DFT results

According to r2SCAN on r2SCAN+rVV10 geometries, reacted BCl3 (split into BCl2 (on Ru) and Cl (on Ru)) on bare Ru(0001) (coverage 0.99 per nm²) (remark: other products may be lower) has an electron work function (EWF) with adsorbate of 4.88 eV.
At the r2SCAN on r2SCAN+rVV10 geometries level, intact adsorbed 1,2,4-triazole on (110) surface of molybdenum with a 2×1 superstructure of oxygen in threefold hollows at half-monolayer coverage (adsorbate coverage of 0.89 per nm²) shows an electron work function (EWF) with adsorbate of 4.54 eV.
At the r2SCAN on r2SCAN+rVV10 geometries level, intact adsorbed HBr on bare RuAl(110) (coverage 1.00 per nm²) (remark: at best metastable, as a reacted form is lower) shows an electron work function (EWF) with adsorbate of 4.26 eV.